Simulation summary

ZnFe9 (P4/mmm, No. 123); r²SCAN; theoretical bandgap energy: 0.00 eV
OsRe (Pmma, No. 51); r²SCAN; net magnetic moment μ: 0.00 μB/atom
calcium metagermanate perovskite (Pnma, No. 62), ion: O, by: vacancy, directions: 1; a search for hops corrected in HSE06 (with a learned potential, which alone relaxed some or all structures) (remark: here with no correction for the supercell's size); HSE06 hybrid-functional diffusion barrier of oxygen vacancies along the easiest route: 0.29 eV
V2PaGe2C (P4/mmm, No. 123); r²SCAN; ρ_calc: 9.10 g/cm³; formation energy ΔE_cp relative to the most competing phases: 17 meV per atom; cohesive energy E_c: 5.75 eV/atom; total DOS at the Fermi energy: 0.52 per eV per atom
PdV2F12 (R-3); r²SCAN+U+rVV10; volume per atom: 12.3 A^3/atom
BaNa2O2 (0001) (P-3m1, No. 164); r²SCAN+rVV10 (remark: about 0.4 eV more on a face of like energy); ionization potential (semilocal DFT): 2.94 eV; electron affinity at the semilocal level: -0.42 eV
Al4IrScGeSi (R3m, No. 160); r²SCAN; shear modulus G: 52 GPa; Young's modulus: 133 GPa
Ca3GeSe2S2 (Cmc21, No. 36); r²SCAN+rVV10; net magnetic moment μ: 0.00 μB/atom
Lu3AlN (Pm-3m); r²SCAN; E_form: -1.05 eV/atom
dizirconium carbide (P-3m1, No. 164); r²SCAN+rVV10; B_0: 121 GPa
Be2GeO4 (P-1); r²SCAN; E_form: -2.46 eV/atom
K4Sn3GeO6 (R3); HSE; theoretical bandgap energy: 1.62 eV
La2YAlO6 (Cmc21); HSE; theoretical minimum direct band gap: 5.64 eV
Gd10Lu3Sc3O24 (R-3), site: Gd1; PBEsol, at the ground state's structure; estimated energy of the trivalent cerium 5d state below the bottom of the conduction band: 0.95 eV
PbWTi (P4/nmm, No. 129); r²SCAN; volume per atom: 20.9 A^3/atom
Be2ZnMgTe4 (C2221, No. 20); HSE; theoretical bandgap energy: 2.69 eV
BeBiLaBaS5 (P212121, No. 19); r²SCAN+rVV10; volume per atom: 23.2 A^3/atom
SnGeO4 (P2/c); r²SCAN; theoretical minimum direct band gap: 2.37 eV
Pb2Hf2C (R-3m, No. 166); vdW-DF-cx; E_form: -0.47 eV/atom
VAg2Cs4AsTe8 (P-1, No. 2); r²SCAN+rVV10; net magnetic moment μ: 0.00 μB/atom
Sc2LaS4 (Cmcm, No. 63); r²SCAN; E_form: -2.33 eV/atom
zinc hydroxyfluoride (010) (Pnma, No. 62); r²SCAN; E_surf: 0.54 J/m2
CsAsSe2 (P21/c, No. 14); HSE; theoretical bandgap energy: 1.57 eV
IrGd5Te4 (100) (I4/m, No. 87); r²SCAN+rVV10; workfunction: 3.22 eV